Simulation summary

According to PBEsol+DMFT, the (11-20) facet of Fe2Si (P-3m1, no. 164) (3.9 Å thick) has a calculated E_g of 0.0 eV.